| formula | symmetry | method | result |
|---|---|---|---|
| Au2 Ga2 Ni1 | P21/m, no. 11 | r²SCAN | nearest neighbours (Ni–Ga) 2.36 Å; nearest neighbours (Au–Ga) 2.61 Å |
| Eu1 F7 Hf1 | P21, no. 4 | r²SCAN | nearest neighbours (Hf–F) 2.00 Å; nearest neighbours (Eu–F) 2.22 Å |
| Rb3VS3 | P21/c | r2SCAN+rVV10 | nearest neighbours (V–S) 2.27 Å; nearest neighbours (Rb–S) 3.23 Å |
| Ni1 Sn1 Zn1 | F-43m, no. 216 | r²SCAN | nearest neighbours (Ni–Sn) 2.55 Å; nearest neighbours (Ni–Zn) 2.55 Å |
| Fe6 Ga1 Ir1 | R-3m, no. 166 | r²SCAN | nearest neighbours (Fe–Fe) 2.50 Å; nearest neighbours (Fe–Ga) 2.53 Å; nearest neighbours (Fe–Ir) 2.53 Å |
| Al1 O3 Rh1 | P63/mmc, no. 194 | r²SCAN | nearest neighbours (Al–O) 1.80 Å; nearest neighbours (Rh–O) 2.06 Å |
| SnOF2 | Pca21 | r2SCAN+rVV10 | nearest neighbours (Sn–F) 1.89 Å; nearest neighbours (Sn–O) 2.07 Å |
| P3 Sc1 Sr3 | Pnma, no. 62 | r2SCAN+rVV10 | nearest neighbours (Sc–P) 2.57 Å; nearest neighbours (Sr–P) 3.02 Å |
| Ba4Pt3O9 | P1 | r²SCAN | nearest neighbours (Pt–O) 1.98 Å; nearest neighbours (Ba–O) 2.54 Å |
| Cr1 O4 Rh1 | P21/c, no. 14 | r2SCAN+U | nearest neighbours (Cr–O) 1.90 Å; nearest neighbours (Rh–O) 1.94 Å |
| Nb6VPd | I4/mmm | r²SCAN | nearest neighbours (Nb–Nb) 2.78 Å; nearest neighbours (Nb–Pd) 2.81 Å; nearest neighbours (Nb–V) 2.81 Å |
| Dy2 Rb3 S6 Y1 | C2/m, no. 12 | r2SCAN+rVV10 | nearest neighbours (Dy–S) 2.76 Å; nearest neighbours (Y–S) 2.76 Å; nearest neighbours (Rb–S) 3.29 Å |
| C5H6MnN2O6 | P21/c, no. 14 | r2SCAN+U+rVV10 | nearest neighbours (Mn–O) 2.13 Å |
| SrAuSb | I41md | r2SCAN+rVV10 | nearest neighbours (Au–Sb) 2.67 Å; nearest neighbours (Sr–Au) 3.49 Å |
| Al8 Cu1 Ir2 | Immm, no. 71 | r²SCAN | nearest neighbours (Cu–Al) 2.48 Å; nearest neighbours (Ir–Al) 2.57 Å |
| Cr3Ni2N | P4132 | r²SCAN | nearest neighbours (Cr–N) 1.99 Å; nearest neighbours (Ni–Ni) 2.36 Å |